Computed values

## CsWO3F in Cm
DFT (r2SCAN) results
optical dielectric constant calculated with r2SCAN: 3.67

## AgSbP2Se6 in P21, No. 4
DFT (r2SCAN) results
optical dielectric constant calculated with r2SCAN: 10.05

## RbNaTa2O6 in Pmm2, No. 25
DFT (r2SCAN) results
optical dielectric constant calculated with r2SCAN: 4.75

## Ti(SeO3)2 in Pa-3
DFT (r2SCAN) results
optical dielectric constant calculated with r2SCAN: 4.07